Calculated properties

rVV10 predicts that TiSnTe4 in P3m1 ((0001) biaxial strain, ε = +0.75%) has an average DOS within approximately ±0.2 eV of the Fermi level of 0.676 states/eV per atom, a total energy per atom referenced to zero strain of 0.642 meV atom⁻¹ and a mean in-plane stress σ_∥ (positive = tensile) of 0.421 GPa. DFT (PBEsol) predicts that LaRu2SiAs in I4mm has an average DOS within approximately ±0.2 eV of the Fermi level of 0.451 states/eV per atom, a G_H of 85.76 GPa, an E_VRH of 213.8 GPa, an elastic constant C11 of 270.8 GPa, an elastic constant C12 of 117.2 GPa and an elastic constant C13 of 83.78 GPa. r2SCAN+SOC predicts that Nb6PtAl in Pm-3 has an average DOS within approximately ±0.2 eV of the Fermi level of 1.338 states/eV per atom. SCAN predicts that CaPt3B2 in P6/mmm has an average DOS within approximately ±0.2 eV of the Fermi level of 0.249 states/eV per atom.